First-principles data

Li2HfWO6 in R3, on the lattice of Li2TiWO6 by PBE (remark: doubtful) -> hole effective mass m_h* harmonically averaged over directions 2.177 mₑ
BiSbSe2Te in R3m by PET-OMAD-S+D3(BJ) (machine-learned potential) -> Hill-averaged shear modulus G_H 23.39 GPa, Hill-averaged Young's modulus 60.31 GPa, C11 81.48 GPa, C12 27.04 GPa, C13 37.45 GPa, C33 63.43 GPa
rhombohedral PdNi2Co2 in R-3m by PET-OMat-S (machine-learned potential) -> frequency of the lowest Γ-point optical mode (negative values denote imaginary frequencies) 74.94 cm⁻¹
TiSeTe, freestanding sheet by HSE06 -> calculated E_g 0.97 eV